DFT results

r2SCAN with HSE06's shift run on glassy Ge₂₇Sb₂₆Se₃₂Sn₁₅ (remark: a learned potential made the glass; this method failed a lab check: Tauc gap, between like materials) finished: calculated Tauc gap = 0.392 eV
r2SCAN with HSE06's shift run on glassy Si₀.₇₁B₀.₂₉OxNy (N/(N+O) = 0.5) (remark: a learned potential made the glass) finished: calculated Tauc gap = 4.73 eV, refractive index at 633 nm = 1.743